First-principles data

Within RPBE + transition-state theory with a kT/h prefactor, a threefold-coordinated Si atom (C_3≡Si•) near the interface of SiO2 on polar 4H-SiC faces (0.8 Å into the 4H-SiC from interface 1, the Si face, (0001), of 4H-SiC against SiO2, total charge 0, reaction: Si• + H2O → Si-OH + H) (remark: one path at one site in one model; the released atom ends up bonded, not free; not checked against measurements) is found to have a log10 of the ZPE-corrected forward rate constant in s⁻¹ at 125 °C of -4.4, a log10 of the ZPE-corrected forward rate constant in s⁻¹ at 400 °C of 2.9, a log10 of the backward rate constant in s⁻¹, including ZPE correction, at 125 °C of -17.4 and a log10 of the backward rate constant in s⁻¹, including ZPE correction, at 400 °C of -4.8. an unsaturated bond on a Si atom bonded to three other Si atoms, close to the interface of SiO2 on Si(001), model 3 (0.8 Å into the Si from interface 2, total charge 0, reaction: Si• + H2 → Si-H + H) was studied in HISS + transition-state theory with a kT/h prefactor (remark: one path at one site in one model; the same calculation in HSE06 missed its lab check), where its log10 of the ZPE-corrected forward rate constant in s⁻¹ at 125 °C equals 0.9 and its log10 of the ZPE-corrected forward rate constant in s⁻¹ at 400 °C equals 6.1. Within HISS + transition-state theory with a kT/h prefactor, O vacancy near the amorphous HfO2/amorphous In3GaZn2O8 interface (1.2 Å into the amorphous HfO2 from interface 2, total charge +1, reaction: H in the O vacancy → the vacancy + H on a nearby anion) (remark: one path at one site in one model; not checked against measurements) is found to have a log10 of the ZPE-corrected forward rate constant in s⁻¹ at 125 °C of -11.1 and a log10 of the ZPE-corrected forward rate constant in s⁻¹ at 400 °C of -1.1. N_2O≡Si dangling bond near the Si(001)/Si4O5N2 interface (1.9 Å into the amorphous Si4O5N2 from interface 1, total charge 0, reaction: Si• + HCl → Si-Cl + H) was studied in HISS + transition-state theory with a kT/h prefactor (remark: one path at one site in one model; an end point may not be fully relaxed; not checked against measurements), where its log10 of the ZPE-corrected forward rate constant in s⁻¹ at 125 °C equals 2.6, its log10 of the ZPE-corrected forward rate constant in s⁻¹ at 400 °C equals 7.0, its log10 of the backward rate constant in s⁻¹, including ZPE correction, at 125 °C equals 3.6 and its log10 of the backward rate constant in s⁻¹, including ZPE correction, at 400 °C equals 7.7. Within r2SCAN + transition-state theory with a kT/h prefactor, N-vacancy defect near the interface between Al2O3 and GaN(0001) (1.5 Å into the GaN from interface 1, the Ga face, (0001), of GaN against Al2O3, total charge +2, reaction: H in the N vacancy → the vacancy + H on a nearby anion) (remark: one path at one site in one model; not checked against measurements) is found to have a log10 of the ZPE-corrected forward rate constant in s⁻¹ at 125 °C of -2.0, a log10 of the ZPE-corrected forward rate constant in s⁻¹ at 400 °C of 4.3, a log10 of the backward rate constant in s⁻¹, including ZPE correction, at 125 °C of 1.9 and a log10 of the backward rate constant in s⁻¹, including ZPE correction, at 400 °C of 6.6. O vacancy near the amorphous Al2O3/amorphous In3GaZn2O8 interface (0.4 Å into the amorphous Al2O3 from interface 1, total charge +2, reaction: H in the O vacancy + H on a nearby anion → the vacancy + H2) was studied in HISS + transition-state theory with a kT/h prefactor (remark: one path at one site in one model; may include a change elsewhere in the stack; not checked against measurements), where its log10 of the ZPE-corrected forward rate constant in s⁻¹ at 125 °C equals -1.8, its log10 of the ZPE-corrected forward rate constant in s⁻¹ at 400 °C equals 4.5, its log10 of the backward rate constant in s⁻¹, including ZPE correction, at 125 °C equals -2.8 and its log10 of the backward rate constant in s⁻¹, including ZPE correction, at 400 °C equals 3.8. Within HSE06 + transition-state theory with a kT/h prefactor, near-interface Si dangling bond (back bonds: 2 Si, 1 O) in a HfO2/SiO2/Si(001) stack (0.6 Å into the Si from interface 1, the upper (001) face of Si against SiO2, total charge 0, reaction: Si-H → H in one of that atom's back bonds) (remark: one path at one site in one model; this method missed its lab check) is found to have a log10 of the ZPE-corrected forward rate constant in s⁻¹ at 125 °C of -14.4 and a log10 of the ZPE-corrected forward rate constant in s⁻¹ at 400 °C of -3.0. a regular Al-O bond near the interface of Al2O3 on Ga-terminated GaAs(001) (1.2 Å into the amorphous Al2O3 from interface 1, the upper cation-terminated (001) face of GaAs against Al2O3, total charge 0, reaction: Al-O + H2O → Al-OH + H-O) was studied in HISS + transition-state theory with a kT/h prefactor (remark: one path at one site in one model; not checked against measurements), where its log10 of the ZPE-corrected forward rate constant in s⁻¹ at 125 °C equals 0.9 and its log10 of the ZPE-corrected forward rate constant in s⁻¹ at 400 °C equals 6.0. Within HISS + transition-state theory with a kT/h prefactor, a C dangling bond (backed by three Si) near the interface of Al2O3 on 4H-SiC(0001) (1.0 Å into the 4H-SiC from interface 2, the C face, (000-1), of 4H-SiC against Al2O3, total charge +1, reaction: C-H → bare C + H in a nearby bond) (remark: one path at one site in one model; the same calculation in HSE06 missed its lab check) is found to have a log10 of the ZPE-corrected forward rate constant in s⁻¹ at 125 °C of -20.7 and a log10 of the ZPE-corrected forward rate constant in s⁻¹ at 400 °C of -6.8. a Si dangling bond (backed by two Si and one O) near the interface of SiO2 on Si0.75Ge0.25(001) strained to Si (0.7 Å into the Si0.75Ge0.25 from interface 2, total charge 0, reaction: Si-H → H in one of that atom's back bonds) was studied in HSE06 + transition-state theory with a kT/h prefactor (remark: one path at one site in one model; this method missed its lab check), where its log10 of the ZPE-corrected forward rate constant in s⁻¹ at 125 °C equals -11.0 and its log10 of the ZPE-corrected forward rate constant in s⁻¹ at 400 °C equals -1.0. a near-interface Si dangling bond with two Si and one Ge back-bonds in the HfO2/SiO2/Si-strained Si0.75Ge0.25(001) stack (0.4 Å into the Si0.75Ge0.25 from interface 1, the upper (001) face of Si0.75Ge0.25 against SiO2, total charge 0, reaction: Si• + H2O → Si-OH + H) was studied in HISS + transition-state theory with a kT/h prefactor (remark: one path at one site in one model; the released atom ends up bonded, not free; the start differs between HSE06 and r2SCAN; not checked against measurements), where its log10 of the ZPE-corrected forward rate constant in s⁻¹ at 125 °C equals 1.5 and its log10 of the ZPE-corrected forward rate constant in s⁻¹ at 400 °C equals 6.4. a regular Si-O bond near the interface of amorphous SiO2 on amorphous InGaZnO4 (model 2) (2.1 Å into the amorphous SiO2 from interface 1, total charge 0, reaction: Si-O + H2 → Si-H + H-O) was studied in RPBE + transition-state theory with a kT/h prefactor (remark: one path at one site in one model; may include a change elsewhere in the stack; the reactants have a lower arrangement; not checked against measurements), where its log10 of the ZPE-corrected forward rate constant in s⁻¹ at 125 °C equals -16.3 and its log10 of the ZPE-corrected forward rate constant in s⁻¹ at 400 °C equals -4.1. Within r2SCAN + transition-state theory with a kT/h prefactor, a Si dangling bond (backed by three Si, a centre of the Pb family) near the interface of Si(001)/Si2N2O system (0.8 Å into the Si from interface 1, total charge 0, reaction: Si-H → bare Si + H in a nearby bond) (remark: one path at one site in one model; more than one step, with one saddle converged; the same calculation in HSE06 missed its lab check) is found to have a log10 of the ZPE-corrected forward rate constant in s⁻¹ at 125 °C of -19.3, a log10 of the ZPE-corrected forward rate constant in s⁻¹ at 400 °C of -5.9, a log10 of the backward rate constant in s⁻¹, including ZPE correction, at 125 °C of 2.7 and a log10 of the backward rate constant in s⁻¹, including ZPE correction, at 400 °C of 7.1. Within RPBE + transition-state theory with a kT/h prefactor, a threefold-coordinated N with a dangling bond (bonded to two Ga and one Al) near Si3N4/Al0.25Ga0.75N interfaces on polar Al0.25Ga0.75N faces (1.0 Å into the Al0.25Ga0.75N from interface 2, the N face, (000-1), of Al0.25Ga0.75N against Si3N4, total charge 0, reaction: N-H + H′2 → N-H′ + HH′) (remark: one path at one site in one model; an end point may not be fully relaxed; more than one step, with one saddle converged; not checked against measurements) is found to have a log10 of the ZPE-corrected forward rate constant in s⁻¹ at 125 °C of -7.2 and a log10 of the ZPE-corrected forward rate constant in s⁻¹ at 400 °C of 1.2. a Si3≡Si• dangling bond near the HfO2/Si(001) interface (0.6 Å into the Si from interface 1, the upper (001) face of Si against HfO2, total charge 0, reaction: Si-H → H in one of that atom's back bonds) was studied in HSE06 + transition-state theory with a kT/h prefactor (remark: one path at one site in one model; this method missed its lab check), where its log10 of the ZPE-corrected forward rate constant in s⁻¹ at 125 °C equals -5.4 and its log10 of the ZPE-corrected forward rate constant in s⁻¹ at 400 °C equals 2.3. Within HISS + transition-state theory with a kT/h prefactor, regular network In-O bond near the interface of a-InGaZnO4 with an a-Al2O3 overlayer (2.0 Å into the amorphous InGaZnO4 from interface 1, total charge 0, reaction: In-O + H2 → In-H + H-O) (remark: one path at one site in one model; the bonds that change differ from those named; an end point may not be fully relaxed; not checked against measurements) is found to have a log10 of the ZPE-corrected forward rate constant in s⁻¹ at 125 °C of 3.2, a log10 of the ZPE-corrected forward rate constant in s⁻¹ at 400 °C of 7.4, a log10 of the backward rate constant in s⁻¹, including ZPE correction, at 125 °C of -5.9 and a log10 of the backward rate constant in s⁻¹, including ZPE correction, at 400 °C of 2.0. host-network oxygen near the interface of a-InGaZnO4 covered by a-HfO2 (5.7 Å into the amorphous HfO2 from interface 1, total charge +1, reaction: O-H → H on another O, sought towards the channel's middle) was studied in HSE06 + transition-state theory with a kT/h prefactor (remark: one path at one site in one model; an end point may not be fully relaxed; not checked against measurements), where its log10 of the ZPE-corrected forward rate constant in s⁻¹ at 125 °C equals 7.1 and its log10 of the ZPE-corrected forward rate constant in s⁻¹ at 400 °C equals 9.7. Within HISS + transition-state theory with a kT/h prefactor, germanium dangling bond with two Ge neighbors and one O neighbor, near the interface between Ge(001) and GeO2 (0.9 Å into the Ge from interface 1, total charge 0, reaction: Ge-H → bare Ge + H in a nearby bond) (remark: one path at one site in one model; not checked against measurements) is found to have a log10 of the ZPE-corrected forward rate constant in s⁻¹ at 125 °C of -14.8, a log10 of the ZPE-corrected forward rate constant in s⁻¹ at 400 °C of -3.3, a log10 of the backward rate constant in s⁻¹, including ZPE correction, at 125 °C of 4.4 and a log10 of the backward rate constant in s⁻¹, including ZPE correction, at 400 °C of 8.1. Within HSE06 + transition-state theory with a kT/h prefactor, O vacancy near the amorphous HfO2/amorphous In2O3 interface (0.7 Å into the amorphous HfO2 from interface 2, total charge +1, reaction: H in the O vacancy → the vacancy + H on a nearby anion) (remark: one path at one site in one model; may include a change elsewhere in the stack; not checked against measurements) is found to have a log10 of the ZPE-corrected forward rate constant in s⁻¹ at 125 °C of -10.3 and a log10 of the ZPE-corrected forward rate constant in s⁻¹ at 400 °C of -0.6. the oxygen vacancy near the interface between amorphous Al2O3 and ZnO(11-20) (3.8 Å into the ZnO from interface 1, total charge +1, reaction: H in the O vacancy → the vacancy + H on a nearby anion) was studied in r2SCAN + transition-state theory with a kT/h prefactor (remark: one path at one site in one model; not checked against measurements), where its log10 of the ZPE-corrected forward rate constant in s⁻¹ at 125 °C equals -11.4 and its log10 of the ZPE-corrected forward rate constant in s⁻¹ at 400 °C equals -1.2.